Simulation summary

At the HSE06@PBE level, a two-dimensional crystal of SnGeSeTe (+3% uniaxial strain along the shortest lattice vector) (remark: doubtful) shows an electron affinity of 3.86 eV.
According to PBE+D3(BJ), In8TeSSe6 [R3m] (-3% biaxial strain in the (0001) plane, other dimensions held) (remark: without LO-TO splitting) has a top optical phonon of 278 cm-1.
At the MACE-MPA-0 (machine-learned potential) level, WCo3PtFe3 [P-4m2, tetragonal] shows a shear modulus (Hill average) of 79.42 GPa, a Young's modulus (Hill average) of 209.4 GPa, an elastic constant C11 of 241.0 GPa, an elastic constant C12 of 180.3 GPa, an elastic constant C13 of 154.0 GPa and an elastic constant C33 of 272.9 GPa.
According to SCAN, GeS2 [Ibam, orthorhombic] (-2.4% biaxial strain parallel to (001)) has a mean electron mass of 0.58 m_e.
At the GGA-PBE level, HfTi2O6 [C2, monoclinic] shows an energy of formation of -3.11 eV/atom.
At the GGA-PBEsol level, tetragonal WO3 [P4/ncc, tetragonal] (+1.2% biaxial strain parallel to (001)) (remark: doubtful) shows a hole mass (harmonic mean over directions) of 1.994 m_e.
According to GGA-PBE, NiAl2 [Immm] (-0.8% biaxial strain in the (001) plane) (remark: without LO-TO splitting) has a top optical phonon of 439 cm-1.
At the PBE+U level, FeNi4W3O16 [C2] shows an energy of formation of -1.65 eV/atom.
At the GW (G0W0 from PBE) level, SiGe [Cm, monoclinic] (remark: doubtful: the step to a band edge, which was taken from another method's bands, may not hold here) shows a computed band gap of 0.80 eV. When Si0.5Ge0.5 (alloy, amorphous) is measured, the optical gap is 1.45 eV (film, hydrogenated a-Si,Ge:H, about 50 at.% Ge, glow discharge, Tauc plot).
According to GGA-PBE, Sc2MnS4Cl2 [I4/mmm, tetragonal] (+2.25% shear, axes [110] and [001]) (remark: doubtful: the average over energy may be far from the value at the Fermi level itself, and can even change the other way) has a spin polarisation near the Fermi level of 93.20 %.
At the MACE-MPA-0 (machine-learned potential) level, LaNiPS [P4/nmm, tetragonal] (remark: doubtful: it relaxed to a cell whose proportions differ from the given one's by over 8%) shows an energy of formation of -1.14 eV/atom.
At the MACE-MPA-0 (machine-learned potential) level, HfNbN2 [P3m1, trigonal] (remark: doubtful: it relaxed to a cell whose proportions differ from the given one's by over 8%) shows a lowest optical phonon at the zone centre (negative if imaginary) of 71.51 cm⁻¹.